a Si vacancy with added H near the interface of pseudomorphic Si0.75Ge0.25 on Si(001), 3.4 Å into the Si0.75Ge0.25 from interface 1 by TASK (remark: one site in one model; shallow levels aren't counted) -> stable charge with the Fermi level at the VBM of Si0.75Ge0.25 0.00 e, stable charge with the Fermi level at the CBM of Si0.75Ge0.25 -1 e